r²SCAN run on (1 0 2) monoclinic β-MoO₃ surface, top layer O, then MoO finished: outward relaxation of surface O atoms relative to the slab center = 0.83 angstrom
r²SCAN run on (10-10) hexagonal Mn₅Si₃ surface, top layer Si, then Mn finished: outward relaxation of surface Si atoms relative to the slab center = 0.05 angstrom